Computed values

1. Y4Sb3Te5 in Pmm2, No. 25: r2SCAN+rVV10 net magnetic moment 0.00 μB per atom
2. Fe2VAl in F-43m, No. 216: DFT-r2SCAN volume 12.8 Å³ per atom